DFT results

r2SCAN meta-GGA predicts that Y3CuSn2 (Pnma) has a formation energy from the elements of -0.73 eV/atom. r2SCAN meta-GGA gives PdAg2Zn9 (P-1) a formation energy from the elements of -0.13 eV/atom. r2SCAN meta-GGA predicts that Au5Al3 (Cm) has a formation energy from the elements of -0.30 eV/atom. r2SCAN+rVV10 predicts that ordered Sr1.5Ca0.5Sb (Ibam) has a formation energy from the elements of -1.03 eV/atom. r2SCAN meta-GGA gives Co2RhSn3 (Cmmm) a formation energy from the elements of -0.12 eV/atom. r2SCAN meta-GGA gives K2SrF4 (Pbam) a formation energy from the elements of -3.45 eV/atom. r2SCAN+U gives Cs2RbVOF5 (I4mm) a formation energy from the elements of -3.04 eV/atom. r2SCAN meta-GGA gives LiInSe2 (R-3m) a formation energy from the elements of -0.99 eV/atom. r2SCAN meta-GGA gives La4RuRh2 (C2/m) a formation energy from the elements of -0.56 eV/atom. r2SCAN+rVV10 predicts that SbTe2 (Cmce) has a formation energy from the elements of -0.04 eV/atom. r2SCAN+rVV10 gives K4Np3ZrS8 (R-3m) a formation energy from the elements of -1.88 eV/atom. r2SCAN meta-GGA predicts that La4CoGe2 (P21/m) has a formation energy from the elements of -0.57 eV/atom.